Simulation summary

formula	system	theory	remark	result
clean ruthenium (0001) surface	ordered monolayer of the phosphonic acid C8H19O3P (R-PO(OH)2 → RPO3H* + ½ H2, R = octyl), 1-molecule cell, 3.17 molecules/nm²	optB88-vdW on rev-vdW-DF2 geometries	not checked against measurements; noisy by about 0.05 eV	φ (uncoated substrate) 5.32 eV
aluminium nitride	Ru at the Al position (Ru_Al), spin-polarized, total moment 2 μB at charge state -1 and 3 μB at charge state -2	HSE06 hybrid DFT	the spin is unsure; a lower electronic state was found; such energies were too low in their lab check	E_em for electron capture at q = -1 (vertical, if radiative) 0.24 eV; vertical optical ionization energy, electron to the conduction band, initial charge state -2 2.36 eV; vertical photoluminescence energy for hole capture at charge -2 3.23 eV; vertical photoionization energy for hole emission from charge state -1 5.36 eV
CH2OH* dissociation to CH2* + OH* on Si-terminated WSi2(112) (tetragonal phase)	-	RPBE//rev-vdW-DF2	not checked against measurements; the surface itself rearranges	ΔE_r (each adsorbed species calculated separately) -1.31 eV
surface Hf vacancy on Al/Hf-terminated HfAl(111) (CrB structure)	most stable bulk-truncated termination	DFT (PBEsol)	the same calculation in r2SCAN missed its lab check on pure metals' adatoms; its lowest form is Al vacancy plus Al on Hf's site; a lower path may exist	barrier height for migration crosswise to [10-1] 1.83 eV; sum of formation and migration energies for diffusion across [10-1], stoichiometric composition at 300 °C 2.60 eV; ΔE_mig (⊥ [10-1], relative to lowest metastable state on path) 1.64 eV
amorphous indium gallium zinc oxide with an atomic ratio of In:Ga:Zn = 1:3:6	O atom (neighbours Ga at 1.90 Å (which has 4 O), Zn at 1.92 Å (4 O), Zn at 2.03 Å (4 O), Zn at 2.09 Å (5 O)), defect-free, melt-quenched sample 3, broadened by 1 eV, energy scale aligned to the experimental peak of ZnO	r2SCAN with a full core hole	such values missed their lab check; a learned potential made the glass	O K-edge XANES onset energy at σ = 0.25 Mb 532.34 eV; absorption-weighted mean photon energy ⟨E⟩ at the O K edge from 528 to 548 eV 538.72 eV; O K-edge XAS peak position (1st of 2 peaks) 534.3 eV; O K-edge XAS peak position (peak 2 of 2) 537.5 eV
InGaZnO4 in the amorphous phase	O atom (bonded to 2 In and 2 Ga; 2.58 Å from the defect) at an O vacancy holding one H (charge +1; as H on metal; the missing O was bonded to 1 In, 1 Ga and 1 Zn; nearest metals Ga at 2.0 Å, In at 2.3 Å, Zn at 2.5 Å, Ga at 2.8 Å and Ga at 3.2 Å)	LAK on r2SCAN geometries	such values missed their lab check; a learned potential made the glass	¹⁷O quadrupolar coupling constant C_Q 2.80 MHz
Cr adatom on a free-standing h-BN monolayer with a 21.8° 5-7 grain boundary with B-B bonds	adatom binding site reached from the lower side	r2SCAN+rVV10	this method missed its lab check	vertical displacement from the sheet midplane, upward positive -2.23 Å
tetragonal (P42/nmc) Hf0.5Zr0.5O2 with Lu on 6.25% of the cation sites and Ta on 6.25% of the cation sites	stress-free, one quasi-random Hf14Zr14Lu2Ta2O64 cell	HSE06 on r2SCAN+rVV10 geometries	not checked against measurements	calculated E_g (counting any defect levels) 5.48 eV
beta-trisilicon tetranitride	C–P defect pair (C_N–P_Si), charge +1, spin 1/2, on the N site with 3 Si at a mean 1.73 Å, about Cs symmetry, nucleus: N with 3 Si at 1.73 Å, 2.88 Å from the atom with the most spin, mean of 2 alike	r2SCAN on HSE06 geometries	-	quadrupolar coupling constant C_Q for nitrogen-14 -2.18 MHz; local spin population from Voronoi analysis 0.012 electrons
pristine Cu(111)	reaction Hf(OiPr)4 → Hf(OiPr)3* + OiPr* (Hf(OiPr)4 = tetraisopropoxohafnium) at a full inhibitor layer of acetylacetone (enol) (bound by Hacac → C5H7O2* + ½ H2; 2.7 per nm²), A = 1.48 nm² per cell	optB88-vdW//r2SCAN+rVV10	not checked against measurements; an unconfirmed saddle; the inhibitors move aside, over an unknown barrier	transition-state energy relative to the separated reactants -0.80 eV; barrier height measured from the adsorbed state 0.45 eV; inhibitor-induced shift in transition-state energy (inhibited minus uninhibited surface, each at its best site) 0.31 eV
OH-terminated amorphous Al2O3 (7.2 OH nm⁻²)	surface Al atom (bonded to 3 O, and to S of the adsorbate; 1.7 Å below the adsorbate-free surface's top heavy atom) beside reacted atomic S (turned into HOS (with OH from the slab, on Al)), surface coverage 0.90 nm⁻²	PBEsol ΔSCF on r2SCAN+rVV10 geometries	its lab check passed, but had no case like this; one small patch, and a learned potential made the glass; the surface is metastable, as it has a lower form; other products may be lower	Al 2p3/2 core-level shift with respect to the substrate line 0.47 eV
SiGe (F-43m) with B on 0.926% of the Ge sites (2.2×10²⁰ cm⁻³)	ordered alloy, periodic array of neutral dopants, at the undoped r2SCAN lattice, site symmetry -43m	r2SCAN meta-GGA	not checked against measurements	average bond length around B 2.088 Å; displacement Δr of B relative to the host lattice site 0.00 Å; mean undoped-host bond length at the substitution site 2.402 Å
Cl at the coincidence interface of Ir(111) with bcc Ta(110)	one solute atom per 0.77 nm², matched at 6:5 surface cells, rotated by 19.5°, Ta strained by 0.8% and -1.3%	r2SCAN meta-GGA	not checked against measurements; an idealized interface, with no sites tried inside the Ta; the conductor would break within itself first	impurity segregation energy at the cleaved Ta surface with respect to a substitutional site in the Ir bulk (negative values favour segregation) -7.98 eV
RhHCl2···AlH2Cl product complex formed by gas-phase ligand exchange between RhCl3 and AlH3	S = 0	ωB97M-V//ωB97X-D3(BJ)	not checked against measurements; a ground state's spin is unsure	enthalpy relative to the separated reactants at 298 K -462.8 kJ mol⁻¹
B2H6 on CH3-terminated Si(111), all top-layer Si dangling bonds capped by CH3	molecularly adsorbed at 0.87 per nm²	r2SCAN+rVV10	-	nearest nonbonded approach of adsorbate H to surface H 2.36 Å; maximum adsorption-induced B–H bond length change 0.003 Å
the gas-phase dissociation GaHFCl → GaHF + Cl	-	B2GP-PLYP-D3(BJ)//ωB97X-D3(BJ)	not checked against measurements	0 K bond dissociation energy 4.32 eV
gas-phase dissociation Mo(NtBu)2(NMe2)⁺ → Mo(NtBu)2⁺ + NMe2	-	ωB97M-V//ωB97X-D3(BJ)	not checked against measurements	energy of dissociation at 0 K 3.40 eV
the gas-phase dissociation SnOBr2 → SnBr2 + O	-	PBE0-D3(BJ)//ωB97X-D3(BJ)	not checked against measurements	0 K bond dissociation energy 2.27 eV
zinc-blende GeSi	Ga at the Ge position (Ga_Ge), single-mode RTA at T = 300 K, ordered approximant, net defect charge -1 e, 1×10²⁶ defects/m³, e-ph scattering omitted	HSE06 (partly with r2SCAN force constants) + T-matrix and Boltzmann transport	the same calculation in r2SCAN missed its lab check on dopants that give free carriers; the real, disordered material conducts heat much less well	vibrational frequency below which modes carry 50% of the phonon heat flux 2.0 THz; MFP at the 50% point of the phonon thermal conductivity accumulation function 950 nm
Ga on Se's site in free-standing monolayer 2H-MoSe2	-	HSE06 hybrid DFT	not checked against measurements	neutral defect formation energy (solid gallium and solid selenium references) 3.06 eV
SiHClBr → SiClBr + H (gas phase)	-	r2SCAN-D4//ωB97X-D3(BJ)	not checked against measurements	0 K bond dissociation energy 2.21 eV
the gas-phase dissociative ionization e⁻ + InCl3(NMe3) → InCl3⁺ + NMe3 + 2 e⁻	-	ωB97M-V//ωB97X-D3(BJ)	not checked against measurements	E_th (thermochemical, 0 K) 12.60 eV
free pair of neutral niobium and tellurium atoms	ΔE = E_pair − ΣE_atom, lowest electronic state identified	scalar-relativistic ωB97M-V	not checked against measurements	potential energy of interaction with the atoms 0.8 Å apart 614.0 eV; potential energy of interaction with the atoms 0.9 Å apart 386.2 eV; potential energy of interaction with the atoms 1 Å apart 253.4 eV; potential energy of interaction with the atoms 1.1 Å apart 170.0 eV; potential energy of interaction with the atoms 1.2 Å apart 114.8 eV; potential energy of interaction with the atoms 1.3 Å apart 77.95 eV
amorphous Ga-Zn-O with Ga:Zn = 5:1	O atom (neighbours Ga at 1.86 Å (which has 4 O), Ga at 1.90 Å (5 O), Ga at 1.90 Å (5 O); 2.41 Å from the defect) at interstitial H (charge -1; as H on metal; nearest metals Ga at 1.5 Å, Ga at 1.8 Å, Ga at 3.0 Å, Ga at 3.1 Å and Ga at 3.2 Å)	r2SCAN meta-GGA	such values missed their lab check; a learned potential made the glass; usually not the lowest form at this charge	¹⁷O quadrupolar coupling constant C_Q 4.75 MHz; asymmetry parameter η of the electric field gradient tensor 0.15